## IrO(CH2CHCH2) on the (111) surface of iridium
rev-vdW-DF2 results
shortest Ir(adsorbate)–Ir(surface) bond length: 2.46 Å
shortest C-Ir distance (adsorbate C, surface Ir): 2.13 Å
longest C–C bond in the adsorbed species: 1.50 Å
length of the Ir–C bond in the adsorbed state: 2.08 Å
length of the Ir–O bond in the adsorbed state: 1.73 Å